formula	symmetry	functional	result
NaLaTi₂O₆	Pmn2₁	r2SCANh	calculated Eg^dir 3.49 eV; crystal density 5.13 g cm⁻³; energy relative to the most stable decomposition products 23 meV/atom
BiAlSn₆O₁₆	C2/m	r²SCAN	shear modulus of elasticity 96 GPa; Young's modulus E 248 GPa
ZnBe₃Se₄	P-43m	r2SCANh	calculated Eg^dir 3.69 eV; calculated band-gap energy (incl. SOC) 3.55 eV; crystal density 4.59 g cm⁻³; energy relative to the most stable decomposition products 26 meV/atom
Mo₂AuN	P-3m1	r²SCAN	formation energy -0.20 eV atom⁻¹